HSE gives S on P's site next to S on P's site in zinc-blende GaP (space group F-43m) (charge +1, spin 1/2, about C2v symmetry, nucleus: P with 4 Ga at 2.35 to 2.36 Å, 9.75 Å from the atom with the most spin, mean of 2 alike) (remark: this charge is never the stable one; rough, as it's sensitive to the k-mesh; the isotropic part lacks core polarization) an isotropic hfcc a(³¹P) of 31.7 MHz and an anisotropic part of the ³¹P hyperfine tensor, (A∥ − a_iso)/2 of 0.93 MHz.
HSE gives an In-on-P antisite in zinc-blende indium monophosphide (charge 0, spin 1, about C3v symmetry, nucleus: P with 4 In at 2.55 to 2.56 Å, 8.37 Å from the atom with the most spin, mean of 6 alike) (remark: the isotropic part lacks core polarization) an isotropic hfcc a(³¹P) of 8.31 MHz and an anisotropic part of the ³¹P hyperfine tensor, (A∥ − a_iso)/2 of 3.08 MHz.